Ta (space group Im-3m), Br bound to a monovacancy, vacancies in equilibrium, under 1 bar each of HBr and H2, if no compound forms
functional: DFT-r2SCAN
remark: not checked against measurements
base-10 logarithm of the solid solubility of bromine at 100 °C in atoms per matrix atom: -38.4
base-10 logarithm of the solid solubility of bromine at 400 °C in atoms per matrix atom: -22.8
base-10 logarithm of the solid solubility of bromine at 800 °C in atoms per matrix atom: -15.4